aqueous cleavage of the Si-Si bond of SiH(NH2)2-SiH3 (a cluster model of silicon-rich nitride) by F⁻, 3 further explicit waters, etchant at 1 mol/L, associative path by LC-ωPBE-D3(BJ)/SMD//B3LYP-D4 (remark: this method missed its lab check) → ΔG(separated reactants → reactant complex) at 25 °C 40.4 kJ mol⁻¹, relative Gibbs energy of TS1 (Si-F formation, 25 °C, separated reactants taken as zero) 49.9 kJ mol⁻¹, free-energy difference at 25 °C (first intermediate, an adduct, minus separated reactants) 43.7 kJ mol⁻¹, ΔG‡ of TS2 (Si–Si scission, 25 °C) measured from the separated reactants 76.1 kJ mol⁻¹, ΔG of the second intermediate vs. separated reactants (bond broken, new group bound to the center, 25 °C) 58.9 kJ mol⁻¹, G_rel of the 3rd TS (H transfer, T = 25 °C, zero at separated reactants) 76.8 kJ mol⁻¹
amorphous In-Zn oxide (In:Zn = 1:3), Zn atom (neighbours O at 1.85, 1.90 and 1.94 Å; nearest metal Zn at 2.73 Å; 2.59 Å from the defect) at an O vacancy (charge +2; the missing O was bonded to 1 In and 3 Zn; nearest metals Zn at 2.3 Å, In at 2.3 Å, Zn at 2.6 Å, Zn at 2.7 Å and Zn at 2.7 Å) by r2SCAN meta-GGA (remark: such values missed their lab check; a learned potential made the glass) → electric quadrupole interaction constant C_Q(⁶⁷Zn) 51.0 MHz, quadrupolar asymmetry 0.51
bare NiSi(010), in the setting Pnma, whose b is the shortest axis, surface Si atom (bonded to 4 Ni and Si, and to Si of the adsorbate; 0.1 Å above the adsorbate-free surface's top heavy atom) beside intact adsorbed SiI4, coverage 0.89 per nm² by r2SCAN+rVV10 (remark: the thin slab distorts; the surface is metastable, as it has a lower form; partly dissociated, with a bond stretched by over 18%; at best metastable, as a reacted form is lower) → length of the shortest silicon–nickel bond 2.25 angstrom, Si-Ni bond length (max) 2.51 angstrom, bonded Si–Si distance 2.49 angstrom, d(Si–Si) to the adsorbate 2.43 angstrom
N vacancy close to the GaN(0001)/Al2SiO5 interface, 1.5 Å into the GaN from interface 1, the Ga face, (0001), of GaN against Al2SiO5, at a site bonded to 4 Ga, Fermi level at the VBM of GaN, against N2 molecules by HISS (remark: one site in one model; the defect moves or rebonds away from this site; not checked against measurements) → E^f (q = +1) 0.53 eV
O(2×1)/Mo(110) with threefold-hollow adsorption at θ_O = 0.5, C atom (in C11H19O2; bonded to O and 2 C; one of 2 alike) of reacted 2,2,6,6-tetramethyl-3,5-heptanedione (enol) (split into C11H19O2 (on Mo) and H (on O)), coverage 0.55 per nm² by RPBE ΔSCF on r2SCAN+rVV10 geometries (remark: not checked against measurements; other products may be lower) → core-level C 1s binding-energy shift (relative to C bonded to O and 2 C in gaseous Hthd, a mean over 2 such atoms, after adding the adsorbate-free surface's work function) -1.72 eV
fluorinated m-ZrO2 (001) bearing 7.5 bridge-bonded F per nm², recoil ejection of ZrF from the surface, kick along the outward normal to the group ZrF as a whole with ligands that it shared with its neighbours, which has 4 Zr-O, 1 Zr-F and 1 F-Zr bonds to the surface and whose Zr lies 1.14 Å below the highest atom, 1.07 nm² cell at 0 K by r2SCAN meta-GGA → average net atomic charge (Bader) per F atom bonded to it before the recoil is applied -0.77 e, average net atomic charge (Bader) per O atom bonded to it before the recoil is applied -1.29 e, average net atomic charge (Bader) per Zr atom bonded to it before the recoil is applied 2.69 e
Mn in the Σ = 5 (310) symmetric tilt boundary of fcc Ir, tilt axis [001], substituting for Ir, 4.28 solute atoms per nm² by PBEsol + Landauer transport (remark: the same calculation in r2SCAN missed its lab check on pure metals' clean boundaries; the solute changed the boundary's structure; what a magnetic solute adds depends strongly on the functional; may not be converged) → change in specific resistance relative to the clean grain boundary -0.020 fΩ m², areal resistance 0.764 fΩ m², R̄ 61.1 %, ballistic Landauer conductance per unit area 0.7999 ×10¹⁵ S/m²
disilicon dinitride oxide in Cmc21, sinoite structure, axes c < b < a, in tension along [010], other stresses relaxed by RPBE (remark: the same calculation in r2SCAN missed its lab check) → ideal tensile strength (first maximum of the true stress) 45.9 GPa
hydroxylated MgO(111) at a bridging OH density of 13.1 nm⁻², reaction O-Mg(C5H5)* + O3 → O-Mg(C5H5O3)* (oxidant's insertion; following O-H* + MgCp2 → O-Mg(C5H5)* + CpH; the grafted Mg is bonded to one O and two OH of the surface), 0.91 nm² cell by RPBE//r2SCAN+rVV10 (remark: not checked against measurements; an electron probably moves on adsorption; its electronic state is in doubt; the surface has already gained unpaired spins) → adsorption energy prior to reaction, negative for binding -0.25 eV
c-silicon, vacancy–Li defect pair (Va_{Si}–Li_{i}), charge +1, spin 1, about C3v symmetry, nucleus: Si with 3 Si at 2.35 to 2.36 Å, 3.93 Å from the atom with the most spin by r2SCAN on HSE06 geometries → site spin magnetisation (Voronoi-cell integration) -0.095 electrons
dissociation step *(CH3)2NNH2 → *N(CH3)2 + *NH2 on the (111) facet of Pt by harmonic transition-state theory on rev-vdW-DF2 (remark: this method missed its lab check on barriers; no saddle was found on the path) → log10(kf/s⁻¹) at 200 °C 8.9, log10(kf/s⁻¹) at 300 °C 9.9, log10(kf/s⁻¹) at 400 °C 10.7, log10 of the backward rate constant in site⁻¹ s⁻¹ at 300 °C and unit coverages 7.4, common logarithm of the reaction probability per molecule striking the surface from the gas at 300 °C 0.0
amorphous indium gallium oxide with an atomic In:Ga ratio of 2:1, O atom (bonded to 3 In and 1 Ga; 3.20 Å from the defect) at an O vacancy (charge 0; the missing O was bonded to 2 In and 1 Ga; nearest metals In at 1.9 Å, In at 2.1 Å, Ga at 2.2 Å, In at 3.6 Å and In at 3.6 Å) by r2SCAN meta-GGA (remark: not checked against measurements; a learned potential made the glass; it may ionize in a larger cell; with the core hole its sign may differ) → O 1s BE shift (initial state only) vs. mean O BE of the defect-free film 0.72 eV, initial-state O 1s core-level shift (CLS) from the same atom's binding energy in the pristine structure 0.13 eV
amorphous gallium zinc oxide with an atomic Ga:Zn ratio of 1:1, O atom (bonded to 1 Ga and 2 Zn; 3.23 Å from the defect) at interstitial H (charge +1; as a hydroxyl; nearest metals Ga at 2.4 Å, Ga at 2.5 Å, Ga at 2.6 Å, Zn at 2.9 Å and Zn at 3.1 Å) by HSE06 on r2SCAN geometries (remark: such values missed their lab check; a learned potential made the glass; includes a lasting rearrangement of the glass) → ¹⁷O C_Q 5.11 MHz
a Si dangling bond (backed by three O) near the interface of SiO2 on Si0.75Ge0.25(001) strained to Si, 3.6 Å into the amorphous SiO2 from interface 2, total charge 0, reaction: Si-H + NH3 → Si-NH2 + H2 by HISS (remark: one path at one site in one model; an end point may not be fully relaxed; the products have a lower arrangement; not checked against measurements) → FS energy vs. lone neutral passivated center and NH3(g) -0.11 eV
SnSSe (S-Sn-Se from the top) on ZrSe2 halfway between AbC AcB and AbC BaC stacking, sites lettered from the bottom, anions in capitals, strained to a common lattice by rev-vdW-DF2 (remark: not checked against measurements) → electrostatic potential offset between vacuum plateaus (top minus bottom) -298.9 mV
the aqueous cleavage of the Ge-O bond of GeF3-OSiH3 (a cluster model of SiGe's oxide) by HCl, 3 further explicit waters, etchant at 1 mol/L, its parts already together, associative path by ωB97M-V/SMD//B3LYP-D4 (remark: this method missed its lab check; the change with temperature is unreliable) → Gibbs free energy of activation ΔG‡ at 80 °C for the greatest climb from the reactants or any previously reached minimum 39.2 kJ mol⁻¹, log10(k_Eyring/s⁻¹) per bond at 80 °C with 1 mol/L pre-associated etchant 7.1